Relaxed structures from a DFT study of the reaction PH3(g) → PH2* + H* (dissociative adsorption) at two neighbouring top atoms (bare C and bare C) on otherwise H-covered diamond(111)

They can include metastable forms and reference structures, such as a clean host or a free molecule. Learned potentials proposed many of the starting structures, and made any amorphous part.

A slab (C96H33P, net moment 2 μB), relaxed in r2SCAN+rVV10 with the first 48 atoms held:
130
Lattice="10.0618 0 0 -5.0309 8.7138 0 0 0 22.5" pbc="T T F"
H 1.258 0.726 6
H 3.773 0.726 6
H 6.289 0.726 6
H 8.804 0.726 6
H 0 2.905 6
H 2.515 2.905 6
H 5.031 2.905 6
H 7.546 2.905 6
H -1.258 5.083 6
H 1.258 5.083 6
H 3.773 5.083 6
H 6.289 5.083 6
H -2.515 7.261 6
H 0 7.261 6
H 2.515 7.261 6
H 5.031 7.261 6
C 1.258 0.726 7.08
C 3.773 0.726 7.08
C 6.289 0.726 7.08
C 8.804 0.726 7.08
C 0 2.905 7.08
C 2.515 2.905 7.08
C 5.031 2.905 7.08
C 7.546 2.905 7.08
C -1.258 5.083 7.08
C 1.258 5.083 7.08
C 3.773 5.083 7.08
C 6.289 5.083 7.08
C -2.515 7.261 7.08
C 0 7.261 7.08
C 2.515 7.261 7.08
C 5.031 7.261 7.08
C 0 0 7.593
C 2.515 0 7.593
C 5.031 0 7.593
C 7.546 0 7.593
C -1.258 2.179 7.593
C 1.258 2.179 7.593
C 3.773 2.179 7.593
C 6.289 2.179 7.593
C -2.515 4.357 7.593
C 0 4.357 7.593
C 2.515 4.357 7.593
C 5.031 4.357 7.593
C -3.773 6.535 7.593
C -1.258 6.535 7.593
C 1.258 6.535 7.593
C 3.773 6.535 7.593
C 0 0 9.135
C 5.031 0 9.134
C 7.546 0 9.134
C -1.259 2.179 9.134
C 1.258 2.179 9.136
C 3.775 2.179 9.134
C 6.289 2.178 9.135
C -2.516 4.357 9.135
C -0.002 4.358 9.134
C 2.515 4.357 9.135
C 5.032 4.358 9.134
C -1.258 6.535 9.135
C 1.258 6.535 9.134
C 3.773 6.535 9.135
C 6.288 6.534 9.134
C -2.515 8.712 9.134
C -0.003 1.454 9.642
C 2.519 1.451 9.632
C 5.032 1.452 9.648
C 7.546 1.452 9.647
C -1.258 3.631 9.647
C 1.255 3.633 9.642
C 3.775 3.632 9.642
C 6.289 3.631 9.648
C -2.515 5.809 9.648
C 0 5.809 9.647
C 2.515 5.81 9.648
C 5.03 5.809 9.648
C -3.773 7.985 9.642
C -1.257 7.987 9.648
C 1.258 7.988 9.647
C 3.773 7.988 9.648
C 0.002 1.451 11.209
C 2.513 1.454 11.225
C 5.031 1.452 11.196
C 7.547 1.452 11.195
C -1.257 3.63 11.195
C 1.26 3.63 11.21
C 3.77 3.628 11.21
C 6.287 3.63 11.195
C -2.516 5.81 11.196
C 0.001 5.809 11.194
C 2.516 5.81 11.196
C 5.03 5.809 11.196
C -3.773 7.992 11.209
C -1.257 7.988 11.196
C 1.258 7.988 11.194
C 3.773 7.988 11.196
C 1.255 0.728 11.59
C 2.513 2.906 11.591
C 3.779 0.723 11.692
C 6.289 0.726 11.682
C 8.802 0.724 11.688
C -0.001 2.905 11.692
C 5.032 2.902 11.689
C 7.546 2.905 11.682
C -1.257 5.083 11.682
C 1.259 5.087 11.687
C 3.771 5.085 11.689
C 6.288 5.083 11.683
C -2.512 7.263 11.688
C 0.001 7.261 11.681
C 2.515 7.262 11.682
C 5.028 7.262 11.688
H 3.793 0.716 12.792
H 6.288 0.726 12.785
H 8.799 0.722 12.79
H -0.011 2.907 12.792
H 5.034 2.899 12.79
H 7.546 2.905 12.786
H -1.257 5.082 12.786
H 1.259 5.095 12.789
H 3.771 5.088 12.791
H 6.288 5.082 12.787
H -2.507 7.261 12.791
H 0.001 7.261 12.785
H 2.515 7.263 12.786
H 5.024 7.26 12.791
H 1.754 1.518 14.244
H 1.456 3.51 14.706
P 2.498 2.56 14.862
H 2.075 2.208 16.178
